DFT results

At the r2SCAN level, an O atom (bonded to 3 In and 1 Zn; 3.46 Å from the defect) at an O vacancy (charge 0; the missing O was bonded to 1 In, 1 Ga and 1 Zn; nearest metals In at 1.7 Å, Ga at 1.7 Å, Zn at 2.4 Å, Ga at 3.0 Å and Zn at 3.7 Å) in amorphous InGaZnO4 of low density (4.75 g/cm³) (remark: not checked against measurements; a learned potential made the glass; with the core hole its sign may differ) shows an initial-state ΔBE(O 1s) vs. the O mean in the defect-free film of -0.16 eV and an initial-state O 1s core-level shift (CLS) from the same atom's binding energy in the pristine structure of -0.15 eV.